Simulation summary

Q: What does RPBE give for CuSn4 (space group Ccce) (+2% biaxial strain in the (001) plane, other dimensions held)?
A: The total energy per atom referenced to zero strain is 6.949 meV per atom and the average of the two in-plane principal stresses (tension taken as positive) is 1.959 GPa.

Q: What does GFN1-xTB (tight binding) give for Bi4Te2Se (space group R-3m) (+0.8% uniaxial strain along [1-100])?
A: The total energy per atom referenced to zero strain is 0.121 meV per atom and the tension-positive uniaxial stress is 0.195 GPa.

Task: estimate the DFT (PBE) result for AlGa5P3As3 (space group Pm, no. 6) ((010) in-plane biaxial strain of +2.4%).
Answer: total energy per atom referenced to zero strain 11.28 meV per atom and average of the two in-plane principal stresses (tension taken as positive) 3.449 GPa

Q: What does CHGNet 0.3.0 (machine-learned potential) give for a nanosheet of SbVTe4 (+3% in-plane uniaxial strain perpendicular to the shortest lattice vector, other dimensions fixed) (remark: doubtful: it relaxed to a cell whose proportions differ from the given one's by over 8%)?
A: The total energy per atom referenced to zero strain is 1.286 meV per atom and the uniaxial stress as force per unit width (positive for tension) is 0.288 N/m.

Task: estimate the DFT (PBEsol) result for Sn2Cu3Ag3 (space group Pmm2, no. 25) ((001) in-plane biaxial strain of -2%) (remark: doubtful).
Answer: total energy per atom referenced to zero strain 5.265 meV per atom

Q: What does DFT (PBEsol) give for HgZnAl6 (space group P4/mmm) (-2.4% biaxial strain in the (110) plane) (remark: doubtful)?
A: The total energy per atom referenced to zero strain is 9.130 meV per atom.

Task: estimate the CHGNet 0.3.0 (machine-learned potential) result for Ca2PI (space group R-3m, no. 166) (uniaxial [11-20] strain of +1.2%).
Answer: total energy per atom referenced to zero strain 0.435 meV per atom and tension-positive uniaxial stress 0.390 GPa

Task: estimate the GFN1-xTB (tight binding) result for Ga2AlIn3N6 (space group P31m, no. 157) (uniaxial [0001] strain of +1.5%).
Answer: total energy per atom referenced to zero strain 1.364 meV per atom and tension-positive uniaxial stress 1.950 GPa

Task: estimate the SevenNet-l3i5 (machine-learned potential) result for Zn3CaO4 (space group R3m, no. 160) (uniaxial [11-20] strain of -2.4%).
Answer: total energy per atom referenced to zero strain 2.236 meV per atom and tension-positive uniaxial stress -2.256 GPa

Q: What does AM05 give for WNbO4 (space group Cmmm, no. 65) ((001) in-plane biaxial strain of +1.6%)?
A: The total energy per atom referenced to zero strain is 10.05 meV per atom and the average of the two in-plane principal stresses (tension taken as positive) is 8.705 GPa.

Q: What does PET-OMAD-S+D3(BJ) (machine-learned potential) give for AuAg3I4 (space group P3m1, no. 156) ((0001) in-plane biaxial strain of -1%)?
A: The total energy per atom referenced to zero strain is 1.129 meV per atom and the average of the two in-plane principal stresses (tension taken as positive) is -0.652 GPa.

Q: What does DFT (PBEsol) give for Rb2TeCl3Br3 (space group R3m, no. 160) (ε = +4.5% along [11-20], all other strain components zero)?
A: The total energy per atom referenced to zero strain is 3.021 meV per atom and the tension-positive uniaxial stress is 0.674 GPa.